DFT results

With DFT (LDA), we obtain for K2NiF4-type CrSr₂O₄ a magnetic moment per atom of 0.26 μB/atom.
With PET-MAD-S 1.6 (machine-learned potential), we obtain for hexagonal Ru₅Mo₃ (No. 187) a C44 of 52.94 GPa, a Poisson's ratio from the Hill-averaged bulk and shear moduli of 0.398, a longitudinal wave speed c_L in a polycrystal of 5.037 km s⁻¹, a polycrystalline shear wave velocity of 2.075 km s⁻¹ and a Debye temperature Θ_D from the average sound velocity of 287.9 K.